Computed values

Within r2SCAN+rVV10, the etch step Cl2(g) → Cl (on 1 Hf and 1 O) + Cl (on 1 Hf) (Cl2 breaking its Cl-Cl bond) on bare monoclinic HfO2(-111) (1.31 nm² cell) (remark: not checked against measurements; a higher saddle may lie on the way; the saddle covers only a later part of the step; the saddle covers only part of the step) is found to have a reverse reaction barrier of 0.43 eV.
monoclinic (P21/c) Hf0.5Zr0.5O2 with Mg on 3.12% of the cation sites and compensating vacancies on 1.56% of the O sites (clamped to the polar phase's (111) plane at +1% biaxial strain, in its own lowest orientation, one quasi-random Zr16Hf15MgO63 cell) was studied in HSE06 on r2SCAN+rVV10 geometries (remark: not checked against measurements), where its energy difference from the polar Pca2_1 film, E − E_film(Pca2_1) equals 30.6 meV per formula unit.